First-principles data

hexagonal La2O3 [P-3m1], N on O's site next to Y on La's site, charge 0, spin 1/2, on the O site with 6 La at a mean 2.73 Å, about Cs symmetry, nucleus: La with 6 O at 2.36 to 2.76 Å and 1 N at 2.77 Å, 2.77 Å from the atom with the most spin, mean of 2 alike
functional: PBEsol on HSE06 geometries
remark: the isotropic part lacks core polarization
isotropic hyperfine constant a_iso of ¹³⁹La: 0.03 MHz
anisotropic ¹³⁹La hyperfine coupling constant b (A∥ = a + 2b): 12.3 MHz